Simulation summary

GGA-PBEsol predicts that a neutral vacancy on the zinc sublattice (V_Zn) (site 1 of 3) in ordered Cd₀.₂₅Zn₀.₇₅Te (P1, no. 1) (32-atom supercell, referenced to the pure elements) has a defect formation energy of 2.26 eV.
GGA-PBEsol gives LaSbO₄ (C2/c, no. 15) a Debye temperature (elastic) of 430.5 K.
rVV10 predicts that an antimony-for-palladium substitution (Sb_Pd) in PdBaCl₄ (Pbcn, no. 60) (1 out of 4) has a total magnetization of the cell of 1.006 μB and a largest local spin magnetic moment μ_spin of 0.605 μB.
HSE12s gives the (101) surface of Mg5Pt3 (I4/mcm) (11.7 Å film) (remark: doubtful: it includes the strain energy of another functional's geometry) a surface formation energy of 1.06 J m⁻².
WC gives the NiTiP (001) surface (Pnma, no. 62) (t_film = 6.9 Å) a DOS near EF (about ±0.2 eV) of 0.776 states/eV per atom, a spin polarisation in the vicinity of the Fermi level of 11.35 % and a largest local spin magnetic moment μ_spin of 0.741 μB.
r2SCAN+SOC predicts that Ir₂Nb₂Mg (P4/mbm, no. 127) has an average volume per atom of 17.3 A^3/atom.
LDA gives a two-dimensional crystal of Ga₅InSe₅S (Cm, no. 8) (2 layers thick) (remark: doubtful) a valence band maximum below the vacuum level of 5.49 eV.
GGA-PBEsol predicts that neutral manganese on the arsenic site (Mn_As) in MnCsAs (P4/nmm, no. 129) (supercell of 24 atoms) (remark: doubtful: this method may have relaxed the cell to another structure than the given one) has a DOS near EF (about ±0.4 eV) of 0.609 states/eV per atom.